Simulation summary

[HSE06+D3] Kr (space group Fm-3m, No. 225): volume per atom = 54.5 A^3/atom